Calculated properties

| Compound | Case | Functional | Lowest Wiberg bond order from Fe to the ligand's ring N | Highest Wiberg bond order from Fe to the ligand's ring N | WBI of the Fe–O(hydroxide) bond | WBI_min(Fe–OH2) | Largest Wiberg index between iron and any aqua ligand |
|---|---|---|---|---|---|---|---|
| aqueous [Fe(C2H3N3)2(OH)(H2O)3]²⁺ | octahedral, sextet, ligand bound by 2 ring N, protonated at ring N ×2; ligand, in any protonation state: 1,2,4-triazole | ωB97M-V/SMD//B3LYP-D4 with no outer waters | 0.26 | 0.27 | 0.68 | 0.16 | 0.20 |